Simulation summary

We ran PBEsol on ZnSiN2 in I-42d (at 1.5 GPa) and found that its computed band gap is 3.2 eV.

When ordered CsNa0.5Li0.5ZnSe2 in C222 is calculated with HSE06, the computed band gap is 2.7 eV.

We ran evGW0@r2SCAN on HfAg3NaS4 in P-43m and found that its computed band gap is 2.6 eV.

We ran LDA on Al3V2 in P4/m and found that its computed band gap is 0.0 eV.

When ZnPd3 in Pmmm (with the lattice vectors of Rh3Zn) is calculated with HSE06, the computed band gap is 0.0 eV.

When BaAuGe3 in I4mm is calculated with HSE06, the computed band gap is 0.0 eV.

When CoKO2 in P4/nmm (ε_biax = +1% in the (001) plane) is calculated with HSE06 (remark: not the ground state), the computed band gap is 2.9 eV.

We ran HSE06 on GeNi3Si2 in P4mm (on the lattice of PtNi3Si2) and found that its computed band gap is 0.0 eV.

When Zr6CN5 in P4/mmm is calculated with r²SCAN, the computed band gap is 0.0 eV.

When BiRb2CsF6 in R3 (ε_biax = +1% in the (0001) plane) is calculated with LDA, the computed band gap is 4.6 eV.

We ran HSEsol on HfZr2WN4 in Pmm2 and found that its computed band gap is 0.0 eV.

We ran HSE06 on Al4CuPtRh2 in C222 and found that its computed band gap is 0.0 eV.